optB88-vdW gives C6Ta5Zr (#164) a density of states N(E) averaged over approximately EF ± 0.4 eV of 0.298 states/eV per atom.
PBE gives CuGaSSe(11-20) (#156) (3.9 Å film) a specific surface energy of 0.13 J m-2.
vdW-DF-cx predicts that an ultrathin sheet of yttrium chloride (#12) (2 layers) has an electron affinity of 3.51 eV.
PBE gives BiGe2SbTe5(0 1 0) (#8) (6.2 Å film) an ionisation energy of 4.61 eV.